First-principles data

[r2SCAN+SOC] ferroelectric lithium metatantalate, uniaxial [0001] strain of +0.8%: energy relative to the unstrained cell = 0.499 meV/atom, uniaxial stress, positive in tension = 1.894 GPa